{"compound": "cyclo-C(CHC)CHCHCHCHCH adsorption structure on Ru(0001)", "method": "r2SCAN+rVV10//rev-vdW-DF2", "remark": "the same calculation in rev-vdW-DF2 missed its lab check", "formation energy with CH4(g) and H2(g) as reference states [eV]": 6.70}
{"compound": "O-site Cl in amorphous Ga-Zn mixed oxide ([Ga]:[Zn] = 1:5)", "system": "on O site, pre-defect bond distances 1.84 Å to Ga and 1.96/2.06/2.15 Å to Zn, EC − EF = 0, w.r.t. ½Cl2 and ½O2", "method": "HISS", "remark": "a learned potential made the glass; not checked against measurements; one site in one model; the ion has left its site, so it's more like an interstitial near a neutral vacancy", "formation energy in charge state -1 [eV]": 1.86}
{"compound": "CCN adsorbed on Al/Sc-terminated Al3Sc(111)", "method": "rev-vdW-DF2", "remark": "this method missed its lab check", "E_form (ref. CH4(g), NH3(g), H2(g)) [eV]": 3.26}
{"compound": "N on O's site in amorphous In-Ga-Zn oxide (In:Ga:Zn = 2:2:1)", "system": "at an O site originally bonded to In at 2.12 Å, Zn at 2.13 Å, In at 2.19 Å, In at 2.25 Å, Fermi level at the conduction band minimum, against ½N2 and ½O2", "method": "DFT-r2SCAN", "remark": "a learned potential made the glass; not checked against measurements, and a related check on crystals missed; a single hole may be bound too weakly; one site in one model", "formation energy in charge state 0 [eV]": 4.61}